DFT results

Calculations on the (100) surface of ScNiC2 (space group P4/nmm) (10.0 Å film) with PBEsol yield a WF of 3.81 eV.
With HSE06, we obtain for a (0001) film of Au8AgZn6 (about 11 Å thick (on the ordered crystal's own axes)) (remark: doubtful: the k-mesh, or the interpolation on it, may be too coarse) a WF of 4.59 eV.
Calculations on a (110) film of Pd5 Pt4 Zn4 (approximately 14 Å thick, indexed in the ordered unit cell, with Au on the outermost Pt sites) with HISS yield a WF of 4.71 eV.
With PBEsol, we obtain for the C1 Hf2 Ni1(110) surface (space group Cmcm, orthorhombic) (t_film = 9.8 Å) a WF of 3.41 eV.
Calculations on the Co1 Ni2 Se4(010) surface (space group C2/m, monoclinic) (t_film = 5.4 Å) with HSE06 yield a WF of 5.30 eV.
Calculations on the Au1 Pd2 Y2(100) surface (space group P4/mbm, tetragonal) (t_film = 3.7 Å) with N12-SX (remark: doubtful) yield a WF of 3.54 eV.
Calculations on a (11-20) film of Cu1 Pt2 Sc4 Zn1 (roughly 9 Å in thickness, corresponding to a {110} face of the cubic parent) with PBEsol yield a WF of 3.64 eV.
With PBEsol, we obtain for the double perovskite Ba2YOsO6(110) surface (t_film = 8.8 Å) (remark: not the ground state; doubtful) a WF of 3.30 eV.
Calculations on an As-on-Se substitution (AsSe) (site 2 of 6) in a sheet of Bi2 Sb1 Sc1 Se6 (1/24 substitution) with HSE06 (remark: doubtful) yield a WF of 6.06 eV.
With PBEsol, we obtain for the Ag2 Ge1 La1 Sn1(100) surface (space group I4mm, tetragonal) (t_film = 8.8 Å) a WF of 3.65 eV.
Calculations on the (11-20) surface of Rh2CoAl (space group P3m1) (5.4 Å film) with HSE06 yield a WF of 4.46 eV.
Calculations on the Al3 Cu1 Ni1(11-20) surface (space group R3m, rhombohedral) (t_film = 4.2 Å) with HSE06 yield a WF of 4.42 eV.